Calculated properties

Compound & System & Functional & Remark & Smallest-magnitude principal value of the ¹³⁹La hyperfine tensor [MHz] & Intermediate-magnitude principal value of the ¹³⁹La hyperfine tensor [MHz] & ¹³⁹La A-tensor principal component (largest in magnitude) [MHz] \\
\hline
hexagonal lanthanum oxide & Si–O defect pair (Si$_\text{La}$–O$_\text{i}$), charge 0, spin 1/2, about C1 symmetry, nucleus: La with 8 O at 2.40 to 2.80 Å, 2.79 Å from the atom with the most spin, mean of 2 alike & HSE06 & this charge is never the stable one; the isotropic part lacks core polarization & -17.3 & -17.8 & -21.9 \\